- Tl3SbTeS2 in Cm: HSE06+D3 volume 29.0 Å³ per atom